Computed values

HSE06 (relaxed in HSE06) run on F occupying the oxygen site in underdense a-InGaZnO4 (ρ = 5.24 g cm⁻³), in place of an O atom that was bonded to two Ga (1.86, 1.90 Å) and two Zn (2.03, 2.27 Å) (remark: a learned potential made the glass; not checked against measurements; one site in one model; the ion has left its site, so it's more like an interstitial near a neutral vacancy) finished: (−1/+1) transition level below the conduction band = -0.32 eV
transition-state theory on HSE06-D3(BJ)//r2SCAN+rVV10 run on a-SiO2 with an OH site density of 4.1 sites/nm², reaction O-[C3H9Si]* + MoOCl4 → O-MoCl4(O[C3H9Si])* at a full inhibitor layer of (dimethylamino)trimethylsilane (bound by SiMe3(NMe2) + H* → SiC3H9* + C2H7N; 2.8 per nm²), 10 Pa gas pressure, 1.45 nm² cell (remark: not checked against measurements; one patch of a glass that a learned potential made; the product can fall back, so it assumes a further step that takes 1 s; the slab has a lower form; with estimated vibrations) finished: base-10 logarithm of the per-site net rate in s⁻¹ at 250 °C, assuming no competing reactions = -15.8, base-10 logarithm of the per-site net rate in s⁻¹ at 400 °C, assuming no competing reactions = -14.2, base-10 logarithm of the per-site net rate in s⁻¹ at 550 °C, assuming no competing reactions = -14.2
r2SCAN+rVV10//rev-vdW-DF2 run on atomic C adlayer on Ru(10-15), A = 1.35 nm² (remark: lies above a mixture of thinner and denser layers in rev-vdW-DF2) finished: average formation energy per adsorbate at a coverage of 5.9 nm⁻², relative to gas-phase CH4 and H2 = 1.40 eV
DD-PBE0 on HSE06 geometries run on monoclinic hafnium oxide, La substituting for Hf, charge 0, spin 1/2, about C1 symmetry, nucleus: Hf with 7 O at 2.00 to 2.30 Å, 2.1 Å from the atom with the most spin finished: site spin magnetisation (Voronoi-cell integration) = -0.012 electrons